{"formula": "reaction Zr(CH3O)(MeCp)(CH3)* → Zr(CH3O)(MeCp)* + CH3* on Si-terminated ZrSi2(021) (axes c < a < b)", "xc": "rev-vdW-DF2", "remark": "DFT didn't follow the whole path", "d(Zr–C) at the transition state for the bond being cleaved [angstrom]": 2.69, "ν‡ (magnitude of the imaginary frequency, fixed slab) [cm^-1]": 64, "Bader charge on the adsorbate in the transition state (net) [e]": -0.08, "ZPE difference between transition state and initial state [eV]": 0.02}